We ran revPBE on a (111) film of Ni3Fe (about 10 Å thick, with Co for the outermost Ni) (remark: doubtful) and found that its near-E_F spin polarization is -68.08 %.

We ran DFT-PBEsol on the Rb2ClBr (110) surface (space group P4/mmm, No. 123) (14.5 Å film) and found that its CBM depth below vacuum is 1.37 eV.

We ran DFT-PBE on the (001) surface of WTiO4 (space group P21/c) (9.8 Å film) (remark: doubtful: it includes the strain energy of another functional's geometry) and found that its surface energy per unit area is 0.78 J/m^2.

We ran DFT-PBE on a neutral Se vacancy in CdHgSSe (space group Pmm2) (32-atom cell) and found that its average outward relaxation of the first-neighbor shell around the defect is -0.117 Å and its maximum displacement of a host atom from its unrelaxed position is 0.787 Å.